Simulation summary

Q: What does r2SCAN+rVV10 give for anatase TiO2 with 1 Si for Ti in 8 formula units ((101) film at 0% biaxial strain, space group P-42m) (remark: not checked against measurements)?
A: The normalized projection of the VBM onto O atoms is 0.95, the normalized projection of the VBM onto Ti atoms is 0.05 and the Ti contribution to the conduction band minimum is 0.98.

Q: What does r2SCAN+rVV10 give for perovskite SrTiO$_3$ with 1 Ti replaced by Zr in a supercell of 4 formula units (epitaxial (001) film, +3% in-plane biaxial strain, P1 symmetry) (remark: not checked against measurements; for one orientation of the dopants; its symmetry isn't settled)?
A: The normalized projection of the VBM onto O atoms is 0.97, the Ti contribution to the conduction band minimum is 0.83, the Zr contribution to the conduction band minimum is 0.08 and the O contribution to the conduction band minimum is 0.06.

Q: What does r2SCAN+rVV10 give for perovskite CaTiO3 ((111) film at +2% biaxial strain, space group Pc) (remark: not checked against measurements)?
A: The normalized projection of the VBM onto O atoms is 0.95, the Ti contribution to the conduction band minimum is 0.93 and the O contribution to the conduction band minimum is 0.05.

Task: estimate the r2SCAN+rVV10 result for RP-structured Sr$_2$TiO$_4$ ((001) epitaxial film at a biaxial misfit strain of 0%, I4/mmm phase) (remark: not checked against measurements).
Answer: normalized projection of the VBM onto O atoms 0.97 and Ti contribution to the conduction band minimum 0.95